Simulation summary

1. ZnTi2Se4 (space group Fd-3m): r2SCAN absorption of a small sphere in water (400 to 700 nm) 8.8 μm²/μm³, absorption of a small sphere in water (700 to 1350 nm) 4.9 μm²/μm³
2. Ca2Pd2Pt2As3 (space group I-4m2): r2SCAN absorption of a small sphere in water (400 to 700 nm) 20 μm²/μm³, absorption of a small sphere in water (700 to 1350 nm) 7.3 μm²/μm³
3. Ni4PdN (space group C2/c): r2SCAN absorption of a small sphere in water (400 to 700 nm) 17 μm²/μm³, absorption of a small sphere in water (700 to 1350 nm) 4.5 μm²/μm³
4. WAlSi (space group Fdd2): r2SCAN absorption of a small sphere in water (400 to 700 nm) 8.1 μm²/μm³, absorption of a small sphere in water (700 to 1350 nm) 2.5 μm²/μm³
5. Ba3Pt8Ga (space group R3m): r2SCAN absorption of a small sphere in water (400 to 700 nm) 14 μm²/μm³, absorption of a small sphere in water (700 to 1350 nm) 4.7 μm²/μm³
6. beta-lead dioxide: r2SCAN absorption of a small sphere in water (400 to 700 nm) 7.7 μm²/μm³, absorption of a small sphere in water (700 to 1350 nm) 4.1 μm²/μm³
7. Rh2Zn6Ga (space group C2/m): r2SCAN absorption of a small sphere in water (400 to 700 nm) 16 μm²/μm³, absorption of a small sphere in water (700 to 1350 nm) 6.1 μm²/μm³
8. AuSn2As (space group R-3m): r2SCAN absorption of a small sphere in water (400 to 700 nm) 7.5 μm²/μm³, absorption of a small sphere in water (700 to 1350 nm) 2.1 μm²/μm³
9. Y2Ir3PtSi4 (space group P-4m2): r2SCAN absorption of a small sphere in water (400 to 700 nm) 21 μm²/μm³, absorption of a small sphere in water (700 to 1350 nm) 5.8 μm²/μm³
10. Y2Pd3AgSn4 (space group P-4m2): r2SCAN absorption of a small sphere in water (400 to 700 nm) 21 μm²/μm³, absorption of a small sphere in water (700 to 1350 nm) 6.7 μm²/μm³
11. La2Pd5Cu2In (space group P4/mbm): r2SCAN absorption of a small sphere in water (400 to 700 nm) 15 μm²/μm³, absorption of a small sphere in water (700 to 1350 nm) 5.0 μm²/μm³
12. BaCu2Se3 (space group P2_1/m): r2SCAN absorption of a small sphere in water (400 to 700 nm) 19 μm²/μm³, absorption of a small sphere in water (700 to 1350 nm) 11 μm²/μm³
13. ordered TiSe1.5S0.5 (space group Pm): r2SCAN+rVV10 absorption of a small sphere in water (400 to 700 nm) 16 μm²/μm³, absorption of a small sphere in water (700 to 1350 nm) 3.8 μm²/μm³
14. SrCu3In3 (space group Pmmn): r2SCAN absorption of a small sphere in water (400 to 700 nm) 18 μm²/μm³, absorption of a small sphere in water (700 to 1350 nm) 3.4 μm²/μm³
15. Sc4SnSiC2 (space group P-6m2): r2SCAN absorption of a small sphere in water (400 to 700 nm) 19 μm²/μm³, absorption of a small sphere in water (700 to 1350 nm) 5.3 μm²/μm³
16. CaRh2GaGe (space group P4/nmm): r2SCAN absorption of a small sphere in water (400 to 700 nm) 21 μm²/μm³, absorption of a small sphere in water (700 to 1350 nm) 4.9 μm²/μm³